Gd-doped layered hexagonal AlN (8.33% of cation sites, layers held flat), +1% biaxial strain relative to the wurtzite phase's (0001) plane, one Al44Gd4N48 SQS cell | HSE06 on r2SCAN+rVV10 geometries (remark: not checked against measurements; 4f levels left out) | ΔE_v (E_v minus that of the wurtzite film, anion-referenced) 1.17 eV | lowest unoccupied eigenvalue with the wurtzite film's set to zero (anion alignment) 0.01 eV
layered hexagonal (held flat) GaN with La on 16.7% of the cation sites, clamped to the wurtzite phase's (0001) plane at 0% biaxial strain, one quasi-random Ga40La8N48 cell | HSE06 on r2SCAN+rVV10 geometries (remark: not checked against measurements) | ΔE_v (E_v minus that of the wurtzite film, anion-referenced) 0.18 eV | lowest unoccupied eigenvalue with the wurtzite film's set to zero (anion alignment) -0.17 eV
Ca-Si co-doped h-BN-like AlN (8.33% Ca, 8.33% Si of cation sites), constrained to be planar, +3% biaxial strain relative to the wurtzite phase's (0001) plane, one Al40Ca4Si4N48 SQS cell | HSE06 on r2SCAN+rVV10 geometries (remark: not checked against measurements) | ΔE_v (E_v minus that of the wurtzite film, anion-referenced) 0.69 eV | lowest unoccupied eigenvalue with the wurtzite film's set to zero (anion alignment) 0.80 eV